Simulation summary

According to r2SCAN, Ba₂PuTcO₆ (space group Fm3̄m) has a minimum technetium–oxygen bond distance d_min of 2.02 Å, a minimum plutonium–oxygen bond distance d_min of 2.20 Å and a minimum barium–oxygen bond distance d_min of 2.99 Å.
At the r2SCAN+rVV10 level, CsBa₂Cl₅ (space group P2₁/c) shows a minimum barium–chlorine bond distance d_min of 3.04 Å and a minimum cesium–chlorine bond distance d_min of 3.38 Å.
According to r2SCAN, tin (space group I4₁/amd) has a smallest tin–tin separation d_min of 3.11 Å.
At the r2SCAN level, MnFe₂Zn (space group P4/mmm) shows a smallest iron–iron separation d_min of 2.55 Å, a smallest manganese–manganese separation d_min of 2.55 Å and a smallest zinc–zinc separation d_min of 2.55 Å.
At the r2SCAN+rVV10 level, Cs₂Pr₂PaS₆ (space group C2/m) shows a minimum protactinium–sulfur bond distance d_min of 2.74 Å, a minimum praseodymium–sulfur bond distance d_min of 2.87 Å and a minimum cesium–sulfur bond distance d_min of 3.51 Å.
At the r2SCAN level, Mg₂Hf₃Ag₂ (space group Cmmm) shows a minimum magnesium–silver bond distance d_min of 2.84 Å, a minimum hafnium–silver bond distance d_min of 2.96 Å and a smallest hafnium–hafnium separation d_min of 3.10 Å.
According to r2SCAN, RhPd₂Al₄ (space group Cmmm) has a minimum palladium–aluminum bond distance d_min of 2.58 Å and a minimum rhodium–aluminum bond distance d_min of 2.59 Å.
At the r2SCAN level, ScIr₂Ga (space group Fm3̄m) shows a minimum iridium–gallium bond distance d_min of 2.69 Å and a minimum scandium–iridium bond distance d_min of 2.69 Å.
At the r2SCAN level, Sc₄Cu₂AuAl (space group R3̄m) shows a minimum scandium–copper bond distance d_min of 2.72 Å, a minimum scandium–gold bond distance d_min of 2.84 Å and a minimum scandium–aluminum bond distance d_min of 2.89 Å.
According to r2SCAN+rVV10, K₂CaCu₂Br₆ (space group C2/m) has a minimum copper–bromine bond distance d_min of 2.35 Å, a minimum calcium–bromine bond distance d_min of 2.86 Å and a minimum potassium–bromine bond distance d_min of 3.23 Å.
At the r2SCAN+rVV10 level, K₃La₂InS₆ (space group C2/m) shows a minimum indium–sulfur bond distance d_min of 2.71 Å, a minimum lanthanum–sulfur bond distance d_min of 2.89 Å and a minimum potassium–sulfur bond distance d_min of 3.15 Å.
At the r2SCAN level, Rb₂(AsF₆)Br (space group C2/m) shows a minimum arsenic–fluorine bond distance d_min of 1.73 Å, a minimum rubidium–fluorine bond distance d_min of 2.96 Å and a minimum rubidium–bromine bond distance d_min of 3.58 Å.
According to r2SCAN+rVV10, C₁₁H₁₀Cl₂N₂NiO (space group P1̄) has a minimum hydrogen–carbon bond distance d_min of 1.08 Å, a minimum nitrogen–carbon bond distance d_min of 1.28 Å, a smallest carbon–carbon separation d_min of 1.36 Å, a minimum carbon–oxygen bond distance d_min of 1.36 Å, a minimum nitrogen–nickel bond distance d_min of 2.02 Å and a minimum nickel–chlorine bond distance d_min of 2.28 Å.
According to r2SCAN+U+rVV10, KCu₂MoBr₈ (space group P1̄) has a minimum copper–bromine bond distance d_min of 2.44 Å, a minimum molybdenum–bromine bond distance d_min of 2.60 Å and a minimum potassium–bromine bond distance d_min of 3.37 Å.
At the r2SCAN level, LaCeH₂S₂ (space group P6̄m2) shows a minimum cerium–hydrogen bond distance d_min of 2.32 Å, a minimum lanthanum–hydrogen bond distance d_min of 2.32 Å and a minimum cerium–sulfur bond distance d_min of 2.99 Å.
According to r2SCAN+rVV10, ReSbO₂F₈ (space group P2₁/c) has a minimum rhenium–oxygen bond distance d_min of 1.66 Å, a minimum rhenium–fluorine bond distance d_min of 1.82 Å and a minimum antimony–fluorine bond distance d_min of 1.86 Å.
According to r2SCAN+rVV10, TaW2Se2S4 (space group P3m1) has a minimum tungsten–sulfur bond distance d_min of 2.43 Å and a minimum tantalum–selenium bond distance d_min of 2.56 Å.
According to r2SCAN, Zr2CuAl3 (space group R-3m) has a minimum copper–aluminum bond distance d_min of 2.58 Å and a minimum zirconium–aluminum bond distance d_min of 3.03 Å.
At the r2SCAN level, Cs4Mg3CdF12 (space group R-3m) shows a minimum magnesium–fluorine bond distance d_min of 1.98 Å, a minimum cadmium–fluorine bond distance d_min of 2.26 Å and a minimum cesium–fluorine bond distance d_min of 3.04 Å.
According to r2SCAN, ScZr₄Ti (space group P1̄) has a smallest zirconium–zirconium separation d_min of 2.93 Å, a minimum zirconium–titanium bond distance d_min of 2.98 Å and a minimum scandium–zirconium bond distance d_min of 3.04 Å.
At the r2SCAN level, Al₃C (space group R3̄m) shows a minimum aluminum–carbon bond distance d_min of 2.05 Å and a smallest aluminum–aluminum separation d_min of 2.73 Å.
At the r2SCAN level, Ti₆AuBi₂ (space group P6̄2m) shows a minimum titanium–gold bond distance d_min of 2.59 Å and a minimum titanium–bismuth bond distance d_min of 2.84 Å.
At the r2SCAN level, Ti₂NiIr₉ (space group P4/mmm) shows a smallest iridium–iridium separation d_min of 2.69 Å, a minimum nickel–iridium bond distance d_min of 2.69 Å and a minimum titanium–iridium bond distance d_min of 2.70 Å.
At the r2SCAN+rVV10 level, TlBiCl₄ (space group C2/c) shows a minimum bismuth–chlorine bond distance d_min of 2.61 Å and a minimum thallium–chlorine bond distance d_min of 3.16 Å.